Computed values

Crystal & Case & Method & IAO-derived charge on the manganese atom [e] & H3SiO4 ligand group charge from intrinsic atomic orbital analysis [e] & Hydroxide ligand IAO charge [e] & Average IAO charge per water ligand [e] & max q_IAO(H) [e] & Mn atomic spin density \\
\hline
[Mn(H3SiO4)(OH)(H2O)4] in water & octahedral, sextet, ligand bound by 1 O, protonated at O ×3; ligand, in any protonation state: silicate & ωB97M-V/SMD//B3LYP-D4 with no outer waters & 1.43 & -0.94 & -0.70 & 0.05 & 0.427 & 4.78 \\